Simulation summary

Compound & Case & Functional & Remark & Thermodynamically stable charge state for all Fermi levels in the gap of amorphous HfO$_{2}$ [e] \\
\hline
model 2 of the a-HfO$_{2}$/a-SiO$_{2}$ interface with a nearby O vacancy and added F & a-HfO$_{2}$ side of interface 1, d = 0.3 Å & HISS & one site in one model; shallow levels aren't counted & 1 \\